Calculated properties

amorphous InGaZnO4, In atom (neighbours O at 2.05, 2.09, 2.19 and 2.20 Å; nearest metal Zn at 3.05 Å; 4.39 Å from the defect) at an O vacancy (charge +1; the missing O was bonded to 2 In, 1 Ga and 1 Zn; nearest metals Zn at 2.2 Å, In at 2.2 Å, In at 2.4 Å, Ga at 2.8 Å and Zn at 3.2 Å)
functional: HSE06 on r²SCAN geometries
remark: a learned potential made the glass; it may ionize in a larger cell; this form is never the stable one in HSE06
s-projected atomic spin population (PAW sphere): 0.005 electrons
p-projected spin density integrated over the atomic PAW sphere: 0.002 electrons
atomic d spin population ρd within the PAW radius: 0.001 electrons

α-quartz O2Si, Si self-interstitial, net spin 0 μB at charge +2 and 1 μB at charge +1, in a metastable form at charge +2
functional: DD-r²SCAN
remark: one vibration describes it poorly; such values missed their lab check
electron–phonon coupling strength (Huang–Rhys factor) in charge state +2, from the geometry of charge state +1: 70
ħΩ (charge +2, +2/+1 configuration coordinate): 34 meV
electron–phonon coupling strength (Huang–Rhys factor) in charge state +1, from the geometry of charge state +2: 120
ħΩ (charge +1, +2/+1 configuration coordinate): 20 meV
emission linewidth at 0 K for hole capture by the +1 charge state: 0.54 eV